Formula; Symmetry; System; Functional; Remark; Ionization energy [eV]
ScInS2(11-20) surface; R-3m, no. 166; thickness t = 5.5 Å; DFT (r2SCAN); -; 4.4
In4AlP2Sb3; Imm2; (010) surface, 4.4 Å film; DFT (PBEsol); -; 4.5
Al3BNP3(010) surface; Cm, no. 8; thickness t = 7.0 Å; hybrid DFT (HSE06); -; 5.9
CoSb2O3Br2; P-1, no. 2; 2D slab, 2L; rVV10; not the ground state; 5.5
GaAl3As2Sb2(11-20) surface; P3m1, no. 156; thickness t = 6.3 Å; DFT-LDA; -; 5.2
thenardite-type cadmium orthosilicate(001) surface; -; thickness t = 11.8 Å; MS-B86bl; -; 6.6
AlVO4 (aluminum vanadate); Cmcm, no. 63; (110) surface plane, thickness t = 9.1 Å; TASK; -; 8.1
Sc2S3 (scandium(III) sulfide); P-3m1, no. 164; 2D slab, 3L; DFT-LDA; -; 7.1
β-As2Te3; R-3m; sheet, 2 layers; HISS+SOC; -; 5.0
CoPTe(100) surface; Pca21, no. 29; thickness t = 5.8 Å; DFT (r2SCAN); -; 4.8
Cs2Ge3Te5(010) surface; C2/m, no. 12; thickness t = 4.3 Å; DFT (r2SCAN); -; 4.4
In3GaPAs3(11-20) surface; P3m1, no. 156; thickness t = 4.2 Å; HISS; -; 6.1
CsSnFBr2(010) surface; P21/m, no. 11; thickness t = 10.9 Å; vdW-DF3-opt1; -; 5.2
IrF4 (iridium tetrafluoride); Fdd2, no. 43; (010) surface plane, thickness t = 14.3 Å; DFT (PBEsol); -; 7.3
TaGaOCl4; C2, no. 5; 2D slab, 3L; DFT (PBEsol); -; 7.0
TaAlN2; P3m1; (11-20) surface, 6.2 Å film; hybrid DFT (HSE06); -; 3.9
TiSiC2(010) surface; Pmc21, no. 26; thickness t = 11.9 Å; SCAN; -; 3.7
MgScGa(110) surface; F-43m, no. 216; thickness t = 9.0 Å; DFT (PBEsol); -; 3.9
KLuO2(11-20) surface; P63/mmc, no. 194; thickness t = 8.4 Å; r2SCAN+D3(BJ)-ATM; -; 3.2
NiTaO4(110) surface; I41md, no. 109; thickness t = 11.6 Å; DFT (r2SCAN); -; 7.7
Rb2HgGeSe4; I-4; (100) surface, 3.9 Å film; DFT (r2SCAN); -; 5.5
Mo2SSe2Te; -; antimony at the tellurium position in a sheet, 12.5% Sb doping; N12-SX; doubtful; 5.5
Ga3AlP2Sb2(11-20) surface; P3m1, no. 156; thickness t = 8.2 Å; DFT (PBEsol); -; 5.0
2H-barium nickelate(11-20) surface; P63/mmc, no. 194; thickness t = 8.4 Å; DFT (r2SCAN); -; 5.2
GaAl4N5(100) surface; I-4, no. 82; thickness t = 10.4 Å; DFT (r2SCAN); -; 5.9
NaLaTiO4(100) surface; P4/nmm, no. 129; thickness t = 7.5 Å; DFT (r2SCAN); -; 5.2
AgTeI(010) surface; C2/m, no. 12; thickness t = 4.2 Å; DFT (PBEsol); -; 5.2
Cs2HgSnTe4(100) surface; I-42m, no. 121; thickness t = 4.5 Å; DFT (PBEsol); -; 5.1
Li2SeI6; R-3; sheet, 2 layers; r2SCAN+D4; -; 6.6
YFeF6(001) surface; Fm-3m, no. 225; thickness t = 8.2 Å; HISS; -; 11.1
YbAl2Si2; P-3m1; (11-20) surface, 4.1 Å film; DFT (r2SCAN); doubtful; 4.1
Ga4BP4Sb; R3m; (11-20) surface, 7.6 Å film; DFT (PBEsol); -; 4.8